1. hexagonal HgHf2GeTe2 (P63/mmc): r2SCAN+rVV10 shear modulus 21 GPa, Young's modulus 53 GPa
2. triclinic ReTeSe (P-1): r2SCAN+rVV10 shear modulus 32 GPa, Young's modulus 79 GPa
3. Cr3Ir2Au2 (I4/mmm): r2SCAN shear modulus 71 GPa, Young's modulus 187 GPa
4. orthorhombic cobalt nickel silicide CoNiSi (Pnma): r2SCAN shear modulus 95 GPa, Young's modulus 247 GPa
5. cubic ScW2Mo intermetallic (F-43m): r2SCAN shear modulus 74 GPa, Young's modulus 199 GPa
6. tetragonal Zr2Hg3 intermetallic (I4/mmm): PBEsol shear modulus 35 GPa, Young's modulus 95 GPa
7. orthorhombic barium palladium oxide BaPdO2 (Pnma): r2SCAN shear modulus 26 GPa, Young's modulus 69 GPa
8. triclinic Lu5Sc2NbSn16 intermetallic (P-1): r2SCAN shear modulus 41 GPa, Young's modulus 104 GPa
9. rhombohedral KSc4Zr4Nb2C9F2 (R-3m): r2SCAN shear modulus 102 GPa, Young's modulus 254 GPa
10. HfTiO4 (Pca21): r2SCAN shear modulus 75 GPa, Young's modulus 194 GPa
11. Cu2Al2Te3S (C2): r2SCAN+rVV10 shear modulus 29 GPa, Young's modulus 77 GPa
12. monoclinic manganese titanium oxide MnTi3O8 (P2): r2SCAN+U shear modulus 110 GPa, Young's modulus 284 GPa